| Compound | Case | Theory | P-In distance at the transition state (a bond that the reaction forms) [Å] | H-As distance at the transition state (a bond that the reaction forms) [Å] | P-H distance at the transition state (a bond that the reaction breaks) [Å] | Lower bound on the transition state's imaginary frequency [cm-1] |
|---|---|---|---|---|---|---|
| clean β2(2×4) reconstruction of InAs(001) | reaction PH3(g) → PH2* + H* (dissociative adsorption; PH2 goes to the In atom and H to the As atom) at a threefold atom at the trench's edge and the dimer atom that it bears (bare In and bare As), slab model with a 2.96 nm² lateral cell | r²SCAN+rVV10 | 2.59 | 1.81 | 1.74 | 835 |